We ran PBE on tetragonal CoCu (space group P4/mmm) and found that its bulk modulus K is 166 GPa.
We ran PET-OMat-S (machine-learned potential) on tetragonal SrCa₂AsBr₃ (space group P4/mmm) and found that its bulk modulus K is 32 GPa.
When monoclinic Al₅InAs₅P (space group Cm) is calculated with GFN1-xTB (tight binding), the bulk modulus K is 66 GPa.
When cubic ordered LiGaSi₀.₂₅Ge₀.₇₅ (space group P-43m) is calculated with PBEsol, the bulk modulus K is 57 GPa.
We ran PBEsol on orthorhombic ordered Ba₁.₅Sr₀.₅Bi (space group Immm) and found that its bulk modulus K is 28 GPa.
When monoclinic ordered GeS₀.₂Se₀.₂Te₀.₆ (space group Cm) is calculated with SevenNet-l3i5 (machine-learned potential), the bulk modulus K is 27 GPa.
We ran PET-OMat-S (machine-learned potential) on trigonal CoCu₂ (space group P-3m1) and found that its bulk modulus K is 157 GPa.
We ran PET-OMat-S (machine-learned potential) on orthorhombic ordered Al₂.₅In₀.₅GaN₃As (space group Imm2) and found that its bulk modulus K is 118 GPa.
When rhombohedral BiSbSe₂S (space group R3m) is calculated with PBE+D3(BJ), the bulk modulus K is 38 GPa.
We ran MACE-MPA-0 (machine-learned potential) on monoclinic YLuSi₂O₇ (space group C2) and found that its bulk modulus K is 142 GPa.
When tetragonal ordered Mo₀.₂₅W₀.₇₅GeSi (space group I4mm) is calculated with PET-OMat-S (machine-learned potential), the bulk modulus K is 184 GPa.
We ran rev-vdW-DF2 on Ge2SeS (space group Pm) and found that its bulk modulus K is 41 GPa.
We ran PET-MAD-S 1.6 (machine-learned potential) on Ti3W2Si3 (space group P63/mcm) and found that its bulk modulus K is 183 GPa.
When orthorhombic Pd₂Ni₃ (space group Immm) is calculated with MEAM (force field), the bulk modulus K is 186 GPa.
When rhombohedral ordered Na₀.₂₅Li₀.₇₅NbN₂ (space group R-3m) is calculated with MACE-MPA-0 (machine-learned potential), the bulk modulus K is 132 GPa.
We ran LDA on rhombohedral InGaS₃ (space group R3c) and found that its bulk modulus K is 88 GPa.